DFT results

Calculations on lutetium sesquioxide (Lu2O3) (space group Ia-3, cubic) with SevenNet-l3i5 (machine-learned potential) yield a formation energy of -3.70 eV/atom. In experiments on it, the formation enthalpy is -452.8 kcal/mol, or -3.927 eV/atom (298 K, combustion calorimetry).